Q: What does transition-state theory on optB88-vdW//r2SCAN+rVV10 give for the reaction Mo(cht)(CO)3 → Mo(cht)(CO)2* + CO* (Mo(cht)(CO)3 = tricarbonyl(cycloheptatriene)molybdenum) at a full inhibitor layer of butanal (bound by butanal → C4H7O* + ½ H2; 4.0 per nm²), less one molecule per cell, on W(110) (clean surface) (1.48 nm² supercell, gas pressure 10 Pa) (remark: not checked against measurements; a higher saddle may lie on the way; a spectator ligand has slipped on or left its metal; from a constrained structure, not a true saddle; the inhibitors move aside, over an unknown barrier; with estimated vibrations)?
A: The log10 of the backward rate constant (s⁻¹) at 250 °C is 7.6.

Task: estimate the transition-state theory on r2SCAN+rVV10 result for the reaction Al(iBu)3 → C12H26Al* + H* (by C-H scission; Al(iBu)3 = triisobutylaluminium) at a full inhibitor layer of aniline (bound by aniline → C6H6N* + ½ H2; 5.4 per nm²) on bare Cu(111) (1.48 nm² cell, gas at 10 Pa) (remark: not checked against measurements; a surface atom is drawn up, over an unknown barrier; an unconfirmed saddle; other bonds change too; with estimated vibrations).
Answer: log10 of the backward rate constant (s⁻¹) at 250 °C 6.1

Q: What does transition-state theory on r2SCAN+rVV10 give for the reaction C5H4N* + H2O → pyridine + OH* at a full inhibitor layer of pyridine (bound by pyridine → C5H4N* + H*; 3.8 per nm²) on clean C54-TiSi2(001) surface (1.57 nm² supercell, gas pressure 10 Pa) (remark: this method missed its lab check on layers' densities and losses; other bonds change too; the slab has a lower form)?
A: The log10 of the backward rate constant (s⁻¹) at 250 °C is -5.0, the EA (Arrhenius) for volatile product desorption at 250 °C is 1.38 eV, the log10 of the pre-exponential factor for product desorption in s⁻¹ at 250 °C is 17.1 and the log10 of the desorption rate constant of the gaseous product in s⁻¹ at 250 °C is 3.8.

Task: estimate the transition-state theory on HSE06-D3(BJ)//r2SCAN+rVV10 result for the reaction Ru(EtCp)2 → C14H17Ru* + H* (by C-H scission; Ru(EtCp)2 = bis(ethylcyclopentadienyl)ruthenium) at a full inhibitor layer of ethanol (bound by EtOH + OH* → C2H5O* + H2O; 3.4 per nm²), less one molecule per cell, on a-MoO3 surface (4.1 OH nm⁻²) representing the native oxide of molybdenum (1.46 nm² supercell, gas pressure 10 Pa) (remark: not checked against measurements; from a constrained structure, not a true saddle; its electronic state is in doubt; one patch of a glass that a learned potential made; with estimated vibrations).
Answer: log10 of the backward rate constant (s⁻¹) at 250 °C -2.0

Q: What does transition-state theory on rev-vdW-DF2//r2SCAN+rVV10 give for the reaction RuEt(CO)2* + H2 → RuH(CO)2* + C2H6 on amorphous HfO2 with 6.7 OH per nm², carrying the product of O-H* + RuCpEt(CO)2 → O-RuEt(CO)2* + CpH (1.19 nm² supercell, gas pressure 10 Pa) (remark: not checked against measurements; one patch of a glass that a learned potential made; the precursor's own reaction is doubtful)?
A: The log10 of the backward rate constant (s⁻¹) at 250 °C is 3.5 and the log10 of the reaction probability per surface collision at 250 °C is -7.6.

Task: estimate the transition-state theory on optB88-vdW//r2SCAN+rVV10 result for the reaction RuCpEt(CO)2 → Ru(C5H5)(CO)2* + Et* (RuCpEt(CO)2 = dicarbonyl(cyclopentadienyl)(ethyl)ruthenium) at a full inhibitor layer of acetic acid (bound by AcOH → C2H3O2* + ½ H2; 5.6 per nm²) on bare TiN(100) slab (1.78 nm² supercell, gas pressure 10 Pa) (remark: not checked against measurements; a product has no bond to the surface, and might desorb; an unconfirmed saddle; other bonds change too; with estimated vibrations).
Answer: log10 of the backward rate constant (s⁻¹) at 250 °C 9.3

Q: What does transition-state theory on r2SCAN+rVV10 give for the reaction C4H7O* → C3H7* + CO* at a full inhibitor layer of butanal (bound by butanal → C4H7O* + ½ H2; 6.1 per nm²) on Co(0001) (clean surface) (1.47 nm² supercell) (remark: this method missed its lab check on layers' densities and losses; the products may lie far above their lowest places; with estimated vibrations)?
A: The log10 of the backward rate constant (s⁻¹) at 250 °C is 6.5.

Q: What does transition-state theory on optB88-vdW//r2SCAN+rVV10 give for the reaction Ru(tmm)(CO)3 → Ru(tmm)(CO)2* + CO* (Ru(tmm)(CO)3 = tricarbonyl(trimethylenemethane)ruthenium) at a full inhibitor layer of benzenethiol (bound by PhSH → C6H5S* + ½ H2; 1.9 per nm²), less one molecule per cell, on Ru(0001) (clean surface) (1.57 nm² supercell, gas pressure 10 Pa) (remark: not checked against measurements; an unconfirmed saddle; the inhibitors move aside, over an unknown barrier; with estimated vibrations)?
A: The log10 of the backward rate constant (s⁻¹) at 250 °C is 10.2 and the log10(forward TOF / s⁻¹) at 250 °C, without the back reaction is 4.2.

Task: estimate the transition-state theory on r2SCAN+rVV10 result for the reaction MoF6 → MoF5* + F* on hydroxylated (0001) surface of hexagonal La2O3 with 10.0 OH groups per nm² (1.20 nm² supercell, gas pressure 10 Pa) (remark: this method missed its lab check on sticking probabilities; other bonds change too; the slab has a lower form; the surface has many forms, and lower ones may exist).
Answer: log10 of the backward rate constant (s⁻¹) at 250 °C 5.9

Q: What does transition-state theory on rev-vdW-DF2//r2SCAN+rVV10 give for the reaction Ru(acac)2(CO)2 → Ru(acac)(CO)2* + acac* (Ru(acac)2(CO)2 = bis(acetylacetonato)dicarbonylruthenium) on hydroxylated m-ZrO2(-111) with 4.5 bridging OH/nm² (1.33 nm² supercell, gas pressure 10 Pa) (remark: this method missed its lab check on sticking probabilities; a higher saddle may lie on the way)?
A: The log10 of the backward rate constant (s⁻¹) at 250 °C is 0.8.

Q: What does transition-state theory on rev-vdW-DF2//r2SCAN+rVV10 give for the reaction Mo(cht)(CO)3 → C10H7MoO3* + H* (by C-H scission, on the surface's metal atoms; Mo(cht)(CO)3 = tricarbonyl(cycloheptatriene)molybdenum) on pristine cubic TaN(100), distorted (1.54 nm² supercell, gas pressure 10 Pa) (remark: this method missed its lab check on sticking probabilities; a structure isn't fully relaxed; its electronic state is in doubt; the ideal slab's distortion is peculiar to this cell)?
A: The log10 of the backward rate constant (s⁻¹) at 250 °C is 4.2 and the log10 of the reaction probability per surface collision at 250 °C is 0.0.

Q: What does transition-state theory on r2SCAN+rVV10 give for the reaction Hf(OtBu)4 → Hf(OtBu)3* + OtBu* (Hf(OtBu)4 = tetrakis(tert-butoxo)hafnium) on amorphous Al2O3 with a surface F density of 7.2 nm⁻² (2.22 nm² supercell, gas pressure 10 Pa) (remark: this method missed its lab check on sticking probabilities; a higher saddle may lie on the way; an unconfirmed saddle; one patch of a glass that a learned potential made; the slab has a lower form; with estimated vibrations)?
A: The log10 of the backward rate constant (s⁻¹) at 250 °C is -1.2 and the log10 of the reaction probability per surface collision at 250 °C is 0.0.